DFT results

Within r2SCANh, FeAsS in P21/c is found to have an enthalpy of formation of -0.23 eV per atom.

Within r²SCAN, orthorhombic barium titanate is found to have an enthalpy of formation of -3.41 eV per atom. As measured, BaTiO3 (P4mm) has a formation enthalpy of -1659.8 kJ/mol (298 K).

Within r²SCAN, 1T-HfSe2 in P-3m1 is found to have a r2SCAN high-frequency relative permittivity of 9.19. Measurements on it find an electronic permittivity of 8.05 (in the basal plane, infrared reflectivity).

orthorhombic indium vanadium oxide (In<sub>2</sub>VO<sub>5</sub>) in Pnma was studied in HSE (remark: the magnetic order is undecided), where its maximum local magnetic moment equals 0.73 μB and its saturation magnetization equals 0.13 T.

Within r²SCAN, a (312) slab of tetragonal cadmium zinc tin arsenide (CdZnSn<sub>2</sub>As<sub>4</sub>) in I-4 (remark: may be polar) is found to have an E<sub>surf</sub> of 0.72 J/m2.

Within an optimally tuned hybrid (PBE-based), stannite Cu<sub>2</sub>ZnSiTe<sub>4</sub> is found to have an optimally tuned short-range exact-exchange fraction of 31.0 % and a spread of the WF selected for tuning of 3.17 Å².

Within DD-RSH-CAM with spin-orbit coupling, monoclinic La<sub>3</sub>SbS<sub>6</sub> in P2<sub>1</sub> is found to have an offset of the lowest direct gap above the band gap calculated with DD-RSH-CAM of 0.06 eV.

Within r2SCANh, triclinic lanthanum bismuth indium oxide (LaBi<sub>7</sub>In<sub>8</sub>O<sub>24</sub>) in P1 is found to have an enthalpy of formation of -1.67 eV per atom.